Calculated properties

pristine GaN(10-10), C atom (in C6O5W; bonded to O and W; one of 4 alike) of reacted W(CO)6 (split into C6O5W (on Ga and N) and O (on Ga)), adsorbed at a surface density of 1.01 × 10¹⁴ per cm² / r2SCAN on r2SCAN+rVV10 geometries (remark: other products may be lower) / Bader charge of C (ground state) 0.91 e / range of the initial-state C 1s shifts over the like atoms (highest less lowest) 0.67 eV
α-cristobalite SiO2 (101) with silanol number αOH = 4.9 nm⁻² (single silanols), C atom (in C5H14OSbSeSi; bonded to 3 H and C) of the adsorbed product of the step O-Sb(OEt)2* + Se(SiMe3)2 → O-Sb(OEt)(Se(SiMe3))* + SiMe3(OEt) (earlier: Sb(OEt)3 binds at O-H and loses OEt as EtOH), adsorbed at a surface density of 0.61 × 10¹⁴ per cm² / r2SCAN on r2SCAN+rVV10 geometries (remark: the product may have lower forms; less sure, as electrons probably drifted into a level that the hole pulls down) / Bader charge of C (with the core hole, counting its charge) -1.12 e / adsorbate's gain of Bader electrons with the core hole (which overstates the charge transfer) 0.06
bare Si0.5Ge0.5(100) slab with surface dimers buckled in a p(2 × 2) pattern, C atom (bonded to 3 H and C) of intact adsorbed EtOH, adsorbed at a surface density of 0.82 × 10¹⁴ per cm² / r2SCAN on r2SCAN+rVV10 geometries (remark: one random arrangement of the alloy) / Bader charge of C (ground state) -0.01 e / Bader charge of C (with the core hole, counting its charge) -1.13 e / adsorbate's gain of Bader electrons with the core hole (which overstates the charge transfer) 0.16
pristine β-Ga2O3(010), C atom (bonded to O and 2 C) of intact adsorbed acetylacetone (enol), adsorbed at a surface density of 0.73 × 10¹⁴ per cm² / r2SCAN on r2SCAN+rVV10 geometries (remark: the surface is metastable, as it has a lower form; at best metastable, as a reacted form is lower; a bond of the surface opens; less sure, as electrons probably drifted into a level that the hole pulls down) / Bader charge of C (with the core hole, counting its charge) -0.32 e / adsorbate's gain of Bader electrons with the core hole (which overstates the charge transfer) 0.37
pristine TiN(100), C atom (bonded to 2 H, O and C; one of 4 alike) of intact adsorbed Si(OEt)4, adsorbed at a surface density of 0.86 × 10¹⁴ per cm² / r2SCAN on r2SCAN+rVV10 geometries (remark: the hole is probably overscreened in this small cell) / Bader charge of C (with the core hole, counting its charge) -0.57 e / adsorbate's gain of Bader electrons with the core hole (which overstates the charge transfer) 0.53
(0001)-oriented hexagonal La2O3 with a hydroxylated surface carrying 10.0 OH sites per nm², C atom (in C2H3O2; bonded to 3 H and C) of the adsorbed product of the step OH* + AcOH → OAc* + H2O, adsorbed at a surface density of 0.83 × 10¹⁴ per cm² / r2SCAN on r2SCAN+rVV10 geometries (remark: one of several forms of this termination; the surface is metastable, as it has a lower form; the product may have lower forms) / Bader charge of C (ground state) -0.04 e